Computed values

According to DFT-LDA, BiTe3 in P4/mmm has a volume of 31.1 Å³/atom.
According to PET-MAD-S 1.6 (machine-learned potential), PbGe in P63mc has a volume of 32.3 Å³/atom.
According to HISS, In3Al3P2Sb4 in P3m1 (at 1.5 GPa) has a volume of 27.8 Å³/atom.
At the SG4 level, ordered Al0.5In0.25Ga0.25 in P4/mmm shows a volume of 18.8 Å³/atom.
At the PET-OMAD-S (machine-learned potential) level, ordered Hf2.5Zr0.5As4 in I-4 shows a volume of 18.7 Å³/atom.
At the r2SCAN-L level, Pt2Al3 in P-3m1 shows a volume of 16.0 Å³/atom.
According to rMS-RPBEl, PdPt5Ag2 in Immm (uniaxially strained by +1.6% along [001]) has a volume of 15.4 Å³/atom.
According to DFT (PBEsol), TaMo2Cu6Al3 in Cmmm has a volume of 13.2 Å³/atom.
At the DFT (r2SCAN) level, Pd7Zn in Fm-3m shows a volume of 14.7 Å³/atom.
According to r2SCAN+SOC, Hf2N in Pnnm has a volume of 15.3 Å³/atom.
At the DFT-LDA level, Cs2Ca2PAs in P4mm shows a volume of 33.3 Å³/atom.
At the DFT-LDA level, CdZn3Se3Te in Cm shows a volume of 24.5 Å³/atom.